Computed values

TaVNi4 (P4/mmm) by r2SCAN (remark: the magnetic order is undecided) → magnetization M 0.00 μB/atom
Ge3N4 (I-43d) by DD-r2SCANH with spin-orbit coupling → energy by which the lowest direct gap exceeds the band gap with the DD-r2SCANH functional 0.03 eV